Calculated properties

* monoclinic HfO2 (space group P21/c), Ca on Hf's site next to N on O's site, charge +1, spin 1, on the O site with 3 Hf at a mean 2.08 Å, about C1 symmetry, nucleus: Hf with 7 O at 2.03 to 2.36 Å, 3.13 Å from the atom with the most spin: DD-PBE0 on HSE06 geometries (remark: the isotropic part lacks core polarization) Hf-177 isotropic HFCC 12.7 MHz, axial part (A∥ − A_iso)/2 of the ¹⁷⁷Hf hyperfine tensor 1.70 MHz
* gas-phase dissociative electron attachment e⁻ + CoCp(PF3) → CoCp⁻ + PF3: PBE0-D3(BJ)//ωB97X-D3(BJ) (remark: not checked against measurements; a structure keeps a stray imaginary mode) thermodynamic threshold energy at 0 K 1.09 eV
* amorphous multicomponent oxide with In, Ga and Zn cations in a mole ratio of 1:3:2, O atom (bonded to 1 Ga and 3 Zn; 3.92 Å from the defect) at interstitial H (charge +1; as a hydroxyl; nearest metals Zn at 2.4 Å, In at 2.5 Å, Zn at 2.6 Å, Ga at 2.8 Å and Zn at 3.5 Å): HSE06 on r²SCAN geometries (remark: such values missed their lab check; a learned potential made the glass) C_Q (e²qQ/h) of ¹⁷O -2.90 MHz
* AlN(0001) surface with three F atoms per four surface Al atoms, C atom (in C2H5Zn; bonded to 2 H, C and Zn) of reacted ZnEt2 (split into C2H5Zn (on F) and C2H5 (on Al)), coverage 1.00 × 10¹⁴ cm⁻²: HSE06 ΔSCF on r²SCAN+rVV10 geometries (remark: not checked against measurements; the slab has an unscreened polarization field; other products may be lower) core-level C 1s binding-energy shift relative to C bonded to 2 H, C and Zn in gaseous ZnEt2 -0.61 eV
* cobalt aluminide (space group Pm-3m, cubic), (111) surface, slab thickness 16.3 Å, stepped cleavage surface, lateral cell dimensions 3.99 × 6.91 Å, Co at depth 1.39 Å from the uppermost atom: r2SCAN meta-GGA q_Bader -1.68 e, shortest Co-Al interatomic distance 2.421 angstrom
* isolated Co adatom on Zn(0001) at an A step (square microfacet): r²SCAN+rVV10 (remark: this method missed its lab check on metal adatoms; one such structure, met by chance) Ead from the free atom, after surface incorporation or rearrangement -4.039 eV
* SiHCl3 adsorbate on the clean (100) surface of copper, adsorbed without dissociation, 0.99/nm²: vdW-DF2 (remark: the same calculation in r2SCAN+rVV10 missed its lab check; at best metastable, as a reacted form is lower in r2SCAN+rVV10) adsorption energy, negative when adsorption is favourable -0.34 eV
* amorphous multicomponent oxide with In, Ga and Zn cations in a mole ratio of 2:1:2, Ga atom (bonded to 4 O; 3.75 Å from the defect) at an O vacancy holding one H (charge -1; as H on metal; the missing O was bonded to 1 In, 1 Ga and 1 Zn; nearest metals Ga at 1.5 Å, Zn at 1.9 Å, In at 2.0 Å, Zn at 3.4 Å and Zn at 3.7 Å): r2SCAN meta-GGA (remark: not checked against measurements; a learned potential made the glass; it may ionize in a larger cell; metals trap two of the electrons, and in HSE06 such forms are almost never as stable as charge +1; without the cell's charged background, about 0.2 eV higher per unit of positive charge; with the core hole its sign may differ) Ga 1s binding energy shift in the initial-state approximation, relative to the Ga mean in the pristine film -0.06 eV, initial-state chemical shift of the Ga 1s XPS binding energy from the same atom's defect-free value 0.17 eV
* gaseous TaO(OMe)3, name: trimethoxooxotantalum: binary-encounter-Bethe (BEB) theory on G0W0 levels//ωB97X-D3(BJ) (remark: not checked against measurements) Maxwell-averaged electron ionisation rate coefficient ⟨σv⟩ at Te = 2 eV 3.4e-16 m³/s, Maxwell-averaged electron ionisation rate coefficient ⟨σv⟩ at Te = 3 eV 3.2e-15 m³/s, Maxwell-averaged electron ionisation rate coefficient ⟨σv⟩ at Te = 5 eV 2.3e-14 m³/s, Maxwell-averaged electron ionisation rate coefficient ⟨σv⟩ at Te = 10 eV 1.3e-13 m³/s
* single F atom inserted into amorphous Ta50C25N25, most stable site in one supercell, with Ta atoms at 2.12, 2.16 and 2.52 Å: r2SCAN meta-GGA (remark: a most stable site has a host atom moved to another place, and a lower one may have been missed; a learned potential made the glass) vibration frequency of the softest of the three fluorine modes in a static host 218 1/cm, second-highest of the three vibrational frequencies of F in the frozen host 331 1/cm, ω_max of the three F vibrational modes in the frozen-host approximation 412 1/cm
* bare Ge(100), with buckled dimers (p(2×2)), reaction WF6 → WF5* + F* (dissociative adsorption), 1.28 nm² cell: r²SCAN+rVV10 W-Ge internuclear distance across the new bond in the optimized product structure 2.60 angstrom, F-Ge internuclear distance across the new bond in the optimized product structure 1.77 angstrom
* first intermediate of Si–O bond scission in Si(OSiH3)F2-OSiH3 (SiO2 cluster model) by aqueous HF2⁻, no further explicit waters, etchant at 1 mol/L, associative path; at this point: adduct: B3LYP-D4/C-PCM d(Si–O) for the bond to the leaving group 1.647 angstrom